near-interface V_O at the 4H-SiC(0001)/Al2O3 interface, a-Al2O3/4H-SiC(000-1) C-face, interface 2, 2.2 Å into the a-Al2O3, site bonded to 3 Al
functional: r²SCAN
remark: one site in one model; includes a wider rearrangement of the stack; not converged with the cell's size; a lower structure may be missing; the same calculation in HSE06 missed its lab check
effective correlation energy U (negative for negative-U behavior), charge state +1: 0.07 eV